First-principles data

With PBEsol, we obtain for zinc-blende gallium monophosphide (110) [F-43m] (7.7 Å thick) a theoretical smallest valence-to-conduction band gap at the same k-point of 1.713 eV. Measurements on bulk GaP (zincblende, F-43m) find a smallest direct gap of 2.78 eV (300 K, at zone centre).
With PBE, we obtain for the (10-10) surface of wurtzite CdSe [P63mc] (11.4 Å film) an average distance from each atom to its closest neighbor of 2.632 Å, a separation of the film's two opposite outermost atomic planes of 9.371 Å and a min. internuclear distance of 2.561 Å.
Calculations on Mg2CdZn2S5 [R3m] with PBE (remark: doubtful: it includes the strain energy of another functional's geometry) yield a formation energy per atom of -0.99 eV/atom.
Calculations on Ba2PtH6 [Cmce] with AM05 yield a formation energy per atom of -0.66 eV/atom.
Calculations on Be4SeS3 [P-43m] with PET-OMat-S (machine-learned potential) yield an enthalpy of mixing ΔH_mix from the F-43m end members BeSe and BeS of 12.09 meV per atom.
With PBEsol, we obtain for WMo3N4 (11-20) [P-6m2] (5.7 Å thick) an average distance from each atom to its closest neighbor of 2.065 Å, a separation of the film's two opposite outermost atomic planes of 4.079 Å and a min. internuclear distance of 2.041 Å.
With PBE, we obtain for a carbon atom occupying a nitrogen lattice site in zirconium(III) nitride (ZrN) [I4/mmm] (-0.75% equibiaxial strain parallel to (001), C doping level 12.5%) a cell parameter a of 3.224 Å, a c lattice constant of 4.631 Å, a mean dopant–neighbour distance over the 6 closest atoms of 2.274 Å and a ΔV_atom/V_atom of 0.496 %.
Calculations on fcc cobalt metal (001) (3.5 Å thick) with PBEsol yield an electronic DOS in a window of about ±0.2 eV centered on the Fermi energy of 1.234 states/eV per atom, a near-E_F spin polarization of -74.05 % and a largest atomic spin magnetic moment of 1.784 Bohr magnetons.
With PET-MAD-S 1.6 (machine-learned potential), we obtain for neutral antisite molybdenum on the selenium sublattice (site 2 of 3) in NbMoSe3Te [P3m1] (+0.8% biaxial epitaxial strain on (0001) (ordered-phase indexing), 24-atom simulation cell, elemental phases as reference) (remark: doubtful: it includes the strain energy of another functional's geometry) a defect formation energy of 4.30 eV.
With RPBE, we obtain for B2 iron rhodium (110) [Pm-3m] (8.4 Å thick) an electronic DOS in a window of about ±0.2 eV centered on the Fermi energy of 0.751 states/eV per atom, a near-E_F spin polarization of -61.75 % and a largest atomic spin magnetic moment of 3.242 Bohr magnetons.
Calculations on the (100) surface of CoPdGe2 [Pmn21] (10.2 Å film) with PBEsol yield a theoretical band gap E_g of 0.00 eV.
Calculations on Se [P3121] with PBE0@PBE yield a theoretical largest spacing between adjacent energy levels near the Fermi level of 1.640 eV and a theoretical HOMO-LUMO energy gap ΔE_HL of 1.640 eV. When it is measured, the band gap is 1.84 eV (gray, helical chains).
With SevenNet-l3i5 (machine-learned potential), we obtain for Ni3Cu2 (110) [I4/mmm] (7.0 Å thick) a surface formation energy of 1.85 J/m².
With PW91, we obtain for the (11-20) surface of TaPbSe2 [P-6m2] (6.8 Å film) (remark: doubtful) an electronic DOS in a window of about ±0.2 eV centered on the Fermi energy of 0.306 states/eV per atom.
With MACE-MPA-0 (machine-learned potential), we obtain for a sheet of 3R-TaS2 [R3m] (1 layer) (remark: doubtful: it includes the strain energy of another functional's geometry) a formation energy per atom of -1.05 eV/atom.
Calculations on Mg3Sn2SiN6 [P31m] with HSE06 (remark: doubtful: it includes the strain energy of another functional's geometry) yield an enthalpy of mixing ΔH_mix from the P3m1 end members MgSnN2 and MgSiN2 of -35.49 meV per atom.
With PET-OMat-S (machine-learned potential), we obtain for W2GeSi3 [Amm2] (remark: without LO-TO splitting) a highest phonon wavenumber at q = 0 (without LO–TO splitting) of 402 cm-1.
With PW91, we obtain for theta-aluminum(III) oxide (100) (5.8 Å thick) an electron affinity of 3.02 eV. Experimentally, Al2O3 (phase not stated) has an electron affinity of 1.35 eV.
Calculations on TiCrP [P-62m] with r2SCAN yield an electronic DOS in a window of about ±0.4 eV centered on the Fermi energy of 0.581 states/eV per atom.
With r2SCAN, we obtain for In3Al2AsSb4 (11-20) [R3m] (4.4 Å thick) an E_vac − E_VBM of 5.23 eV.
With PBE, we obtain for a 2D sheet of SnSb2Te4 [R-3m] (layer count 1) an electron affinity of 4.26 eV.
With PBE+D3(BJ), we obtain for a sheet of Ga2SeS [R3m] (1 layer) (remark: doubtful) an E_vac − E_VBM of 5.94 eV.
Calculations on NaCl-type lanthanum monoarsenide with PBE yield a cell parameter a of 6.193 Å, a mass density of 5.979 g/cm^3, an average distance from each atom to its closest neighbor of 3.097 Å and an avg. distance from As to its 6 NNs of 3.097 Å. Measurements on it find a = 6.125 Å (NaCl type).
With PBEsol, we obtain for Pt2GeSi (001) [P21] (5.4 Å thick) an electronic DOS in a window of about ±0.2 eV centered on the Fermi energy of 0.276 states/eV per atom.